First-principles data

compound & space group & case & theory & remark & B$_{0}$ [GPa] \\
\hline
HfK$_{2}$O$_{6}$Ru & Fm$\bar{3}$m, #225 & - & PBEsol & doubtful & 178 \\
As2SSe2 & C2/m & - & PET-OMAD-S+D3(BJ) (machine-learned potential) & - & 47 \\
CePtZn2 & Cmcm & - & PET-OMat-S (machine-learned potential) & - & 85 \\
Ag2CdGeS3Te & P1 & - & PET-OMAD-S (machine-learned potential) & - & 42 \\
Pd5CuSn4 & P4/mmm & - & PET-OMat-S (machine-learned potential) & - & 104 \\
HfIn$_{2}$Pd$_{12}$Zr & I4/mmm, #139 & - & MACE-MPA-0 (machine-learned potential) & - & 155 \\
MgPd$_{2}$Pt$_{5}$ & I4/mmm, #139 & - & MACE-MPA-0 (machine-learned potential) & - & 188 \\
CrVO4-type GaO$_{4}$P & Cmcm, #63 & fixed AlPO$_{4}$ cell & SevenNet-l3i5+D3(BJ) (machine-learned potential) & - & 159 \\
Pb$_{5}$Ti$_{3}$ & Pmmm, #47 & - & PET-OMat-S (machine-learned potential) & - & 60 \\
Ti2MnFeIr2Al2 & P-4m2 & - & PET-OMat-S (machine-learned potential) & - & 204 \\
Hf2N2Se & P63/mmc & - & BEEF-vdW & - & 158 \\
BaCaPt & P4/nmm, #129 & - & SOGGA & - & 38 \\
Ir$_{2}$Tl$_{5}$ & C2/c, #15 & - & r²SCAN & - & 61 \\
B$_{3}$Cr$_{2}$ & Cmcm, #63 & - & r²SCAN & - & 312 \\
Ga$_{2}$Mn$_{5}$Si & I4/mmm, #139 & - & PET-OMat-S (machine-learned potential) & - & 140 \\
Ag$_{7}$Al & Fmmm, #69 & - & EAM (force field) & - & 99 \\
NbPt & R$\bar{3}$m, #166 & - & PET-OMAD-S (machine-learned potential) & - & 209 \\
InN$_{4}$Sc$_{2}$Y & Pmmm, #47 & - & PET-OMat-S (machine-learned potential) & - & 170 \\
AgIn$_{3}$Sb$_{2}$Te$_{2}$ & P$\bar{4}$m2, #115 & - & r²SCAN & - & 44 \\
CHfInNb & P$\bar{3}$m1, #164 & - & MACE-MPA-0 (machine-learned potential) & - & 153 \\
Cs3RhF6 & R-3 & - & PET-MAD-S 1.6 (machine-learned potential) & - & 35 \\
BiS$_{4}$Ta & P2/m, #10 & - & rVV10 & - & 37 \\
Ca2Al3GaTe8 & C2 & - & PET-OMAD-S (machine-learned potential) & doubtful: it relaxed to a cell whose proportions differ from the given one's by over 8% & 21 \\
CaSe2 & C2/c & - & PBEsol & - & 46 \\